First-principles data

* Pd3AgNb6 (space group Amm2): hybrid DFT (HSE06) heat of formation -0.23 eV atom⁻¹
* MoW5Ta (space group Fmm2): r2SCAN+SOC (remark: doubtful: it includes the strain energy of another functional's geometry) heat of formation -0.03 eV atom⁻¹
* CuSnCd2Se4 (space group Imm2): r2SCAN+rVV10 heat of formation -0.20 eV atom⁻¹
* IrFe5 (space group Amm2): hybrid DFT (HSE06) (remark: doubtful: it includes the strain energy of another functional's geometry) heat of formation 0.39 eV atom⁻¹
* ordered InP0.375Sb0.625 (space group Cm), Cm-type order, 29% pairs of dissimilar atoms: PET-OMat-S (machine-learned potential) heat of formation -0.12 eV atom⁻¹
* Cu2ScZrSi2 (space group P21/m): DFT (r2SCAN) heat of formation -0.69 eV atom⁻¹
* NiCo5Ir (space group Cmcm): hybrid DFT (HSE06) (remark: doubtful: it includes the strain energy of another functional's geometry) heat of formation -0.06 eV atom⁻¹
* CdAg7 (space group Fm-3m): DFT-PBEsol heat of formation -0.03 eV atom⁻¹
* PbAlPd6 (space group Amm2): hybrid DFT (HSE06) (remark: doubtful: it includes the strain energy of another functional's geometry) heat of formation -0.61 eV atom⁻¹
* Sc4PtAu2Ga (space group R-3m): DFT-PBEsol heat of formation -0.89 eV atom⁻¹
* SnGeSc4S8 (space group R3m): PET-MAD-S 1.6 (machine-learned potential) heat of formation -1.61 eV atom⁻¹
* Co7Ta2 (space group C2/m): rMS-RPBEl (remark: doubtful: it includes the strain energy of another functional's geometry) heat of formation -0.17 eV atom⁻¹
* TaTi2SiC4 (space group P3m1): MS1 (remark: doubtful: it includes the strain energy of another functional's geometry) heat of formation -0.06 eV atom⁻¹
* GaCoRuZr (space group F-43m): DFT (r2SCAN) heat of formation -0.52 eV atom⁻¹
* Ni3PtFe2Co4 (space group P4mm): MACE-MPA-0 (machine-learned potential) (remark: doubtful: it relaxed to a cell whose proportions differ from the given one's by over 8%) heat of formation 0.03 eV atom⁻¹
* ZnBe2Mg2Te5 (space group R3m): hybrid DFT (HSE06) (remark: doubtful: it includes the strain energy of another functional's geometry) heat of formation -0.36 eV atom⁻¹